Ba2ZnWO6 [Fm-3m] | r2SCAN | calculated VBM–CBM gap 3.44 eV
Hg4O2BrF [Pc, #7] | HSE06 | calculated smallest direct band-gap energy E_g,dir 2.82 eV